| formula | symmetry | theory | mean atomic volume [Å^3/atom] |
|---|---|---|---|
| Ga2Al4As3Sb3 | Cm | BLYP | 28.2 |